Calculated properties

HfSiO₄ (I4₁/amd), V_Si defect, q = -3, S = 1/2, approximate Cs symmetry by DD-PBE0 on HSE06 geometries (remark: this charge is never the stable one) => total hafnium spin population -0.01 electrons, total oxygen spin population 1.00 electrons, total silicon spin population 0.01 electrons
SiMe4 adsorbed on bare Co(0001), not dissociated, surface concentration 1.19E14 cm-2 by r2SCAN+rVV10 (remark: this method missed its lab check) => E_ad (negative values indicate attraction to the surface) -0.48 eV
intermetallic Al₃Ti (I4/mmm), Ti randomly substituted for Al, D0_22 phase, defects on 8% of Al sites, or 6.2 per 100 total sites by DFT (PBEsol) => r.m.s. atomic displacement √⟨u²⟩ relative to the lattice sites 0.04 Å, largest principal strain against the perfect crystal at equal volume (in any cell, uncertain by up to 2 points) 1.1 %
α-cristobalite SiO2(101) with 4.9 single silanols per nm², N atom (in C6H20GeHfN3O3; bonded to 2 C and Hf; one of 3 alike) of the adsorbed product of the step Ge-O-H* + Hf(NMe2)4 → Ge-O-Hf(NMe2)3* + HNMe2 (earlier: GeCl4 binds at O-H and loses Cl as HCl, then H2O replaces the grafted group's Cl with OH, releasing HCl (three times)), coverage 0.61 per nm² by PBEsol ΔSCF on r2SCAN+rVV10 geometries (remark: not checked against measurements; the product may have lower forms) => N 1s binding energy shift relative to N bonded to 2 C and one Hf in gas-phase TDMAH -0.05 eV
•Ga≡N3 defect near the Al₂O₃/Al₀.₂₅Ga₀.₇₅N(0001) interface, 0.9 Å into the Al0.25Ga0.75N from interface 1, the Ga face, (0001), of Al0.25Ga0.75N against Al2O3, total charge 0, reaction: Ga-H + H′2 → Ga-H′ + HH′ by r2SCAN + harmonic transition-state theory (remark: one path at one site in one model; only H's modes are counted; no tunnelling; not checked against measurements) => KIE (k_H/k_D) of the forward reaction at 125 °C 2.4, KIE (k_H/k_D) of the forward reaction at 400 °C 2.0, k_H/k_D for the reverse reaction at 125 °C 2.3, k_H/k_D for the reverse reaction at 400 °C 2.0
(100) face of ZnCl₂ in the δ phase, reaction Zn(CH3CN)2* + 2 Cl* → Zn vacancy + ZnCl2(CH3CN)2(g) at a top Zn atom (originally bonded to 4 Cl), 1.82 nm² slab cell by ωB97M-V//r2SCAN+rVV10 (remark: not checked against measurements; a state may be metastable) => etch product desorption energy 2.36 eV
fluorine incorporated in place of oxygen in an amorphous oxide of In, Ga and Zn in the atomic ratio 3:1:1, E_F = CBM, chemical-potential references ½F₂, ½O₂ by DD-PBE0 (remark: a learned potential made the glass; not checked against measurements; some sites trap no further electrons) => standard deviation of the formation energy over sites, charge state +1 0.37 eV
amorphous InGaZnO_x (In/Ga/Zn molar ratio 1/1/4), Zn atom (bonded to 4 O at 1.89 to 2.01 Å), pristine structure from quench run 1 by r2SCAN with semicore states (remark: such values missed their lab check; a learned potential made the glass) => ⁶⁷Zn NMR quadrupolar coupling parameter C_Q 13.5 MHz
Al at the Σ3 (111)[1-10] STGB in bcc Mo, taking the place of molybdenum atoms, 5.82 solute atoms per square nanometre by r2SCAN meta-GGA => closest Al-Mo approach 2.84 Å, q_Bader(Al solute) 0.93 e, additional expansion perpendicular to the boundary plane vs. the clean boundary -0.07 Å
gas-phase dissociation SnMe2Br → SnMeBr + CH3 by PBE0-D3(BJ)//ωB97X-D3(BJ) (remark: not checked against measurements) => dissociation energy at 0 K 1.40 eV
rock salt Ga0.75Sc0.25N with Gd on 4.17% of the cation sites, stress-free, one quasi-random Ga34Sc12Gd2N48 cell by r2SCAN meta-GGA (remark: the same calculation in r2SCAN+rVV10 missed its lab check) => ΔE relative to wurtzite 514.8 meV per formula unit
the Σ13 (510)[001] symmetric tilt grain boundary in fluorite CoSi2 by LDA + Landauer transport (remark: the same calculation in r2SCAN missed its lab check on pure metals' clean boundaries; its magnetic state is unsure) => AR_↑ 2.89 fΩ m², specific resistance, ↓ spin channel only 2.89 fΩ m²